According to PET-MAD-S 1.6+D3(BJ) (machine-learned potential), AtCl3 in Cmc2_1 (remark: doubtful: it relaxed to a cell whose proportions differ from the given one's by over 8%) has a V/N of 30.6 Å³ per atom.
According to SOGGA, AgGaSe2 in I-42d (constrained to the AgGaS2 lattice) has a theoretical minimum direct band gap of 0.749 eV. When unstrained AgGaSe2 (chalcopyrite, I-42d) is measured, the band gap is 1.8 eV (298 K).
At the PBEsol level, C6TaTi5 in P-3m1 shows a density of states within about 0.4 eV of the Fermi energy of 0.216 states/eV per atom.
At the RS-DDH level, BBrClI in P2_1/m (at a pressure of 2 GPa) shows a theoretical bandgap of 5.18 eV.
At the r2SCAN+D3(BJ) level, Cl2F2La2Se in R-3m (-2.4% axial strain in the [1-100] direction) shows a strain energy of 4.349 meV/atom and a σ_uniaxial (tensile > 0) of -2.598 GPa.
According to r2SCAN+D3(BJ), Sc2B2O4SeS in Cm has a conduction-band effective mass of 1.55 m0.
According to AM05, La3OZr in Pm-3m has a lowest optical phonon frequency at Γ (imaginary shown as negative) of 85.81 cm-1.
At the HSE06 level, HfMg2Y3 in P4/mmm shows a lowest optical phonon frequency at Γ (imaginary shown as negative) of 68.74 cm-1.
According to r2SCAN+rVV10, BaPbI in R-3m (+1% uniaxial strain along [11-20]) has a V/N of 43.5 Å³ per atom.
According to r²SCAN, ZrTiMo2N2 in Pm has an electron-phonon resistivity at 300 K of 36.0 μΩ-cm.
According to r²SCAN, O8ScSr2Y3 in Pmn2_1 has an avg. distance from Sc to its 6 NNs of 2.177 Å.
At the PBEsol level, orthorhombic Bi2O5Si in Cmc2_1 (-1.5% equibiaxial strain in (100)) shows a static relative permittivity of 31.3. As measured, unstrained Bi2O5Si (orthorhombic, Cmc21) has a static permittivity of 30.
At the HSE06 level, AgGaHfPd in F-43m shows a V/N of 16.9 Å³ per atom.
According to r²SCAN, ordered SnPTe0.5Se0.5 in Imm2 has a density of states within about 0.2 eV of the Fermi energy of 0.404 states/eV per atom.
According to PET-OMat-S (machine-learned potential), MnIr4 in I4/m (remark: not the ground state) has a V/N of 14.1 Å³ per atom.
According to PBEsol, CsClF2 in C2/m (remark: doubtful) has a cell parameter a of 8.574 Å and a c lattice constant of 5.595 Å.
At the r²SCAN level, Ge2Si in Imm2 (-1.5% axial strain in the [001] direction) shows a strain energy of 1.848 meV/atom and a σ_uniaxial (tensile > 0) of -1.709 GPa.
According to PBEsol, Mo2PtRh in I4/mmm (remark: without LO-TO splitting) has a highest optical phonon frequency at Γ of 221 cm-1.
At the AM05 level, Al3BP4 in R3m shows a theoretical bandgap of 1.13 eV.
According to mBEEF, HfIrRuTl in F-43m (constrained to the HfRuIrAl lattice) has a density of states within about 0.2 eV of the Fermi energy of 0.119 states/eV per atom.
According to PBEsol, CaCd7O8 in P3m1 (remark: doubtful: the gap is so narrow that the bands may be inverted) has a hole conductivity effective mass (directional harmonic mean) of 0.210 m0.
At the PBEsol level, Bi2GaS6Sc in Pm (remark: doubtful) shows a static relative permittivity of 37.0.
According to r2SCAN+rVV10, ReMo2Se2Te4 in P-6m2 (remark: without LO-TO splitting) has a highest optical phonon frequency at Γ of 295 cm-1.
At the HSE06 level, Al2Ba2Pt in R-3m shows a theoretical bandgap of 0.00 eV.